Calculated properties

r2SCAN+rVV10 run on trigonal AgSb2AlTe5 (space group P3m1), substitutional tin on the aluminum site (SnAl), on 1 of 4 sublattice sites finished: D(E) averaged from about 0.4 eV below to about 0.4 eV above EF = 0.227 states/eV per atom
DFT (LDA) run on InSb3Te6, substitutional bismuth on the tellurium site (BiTe) (site 5 of 6) in a sheet, on 1 of 12 sublattice sites (remark: doubtful) finished: work function = 4.79 eV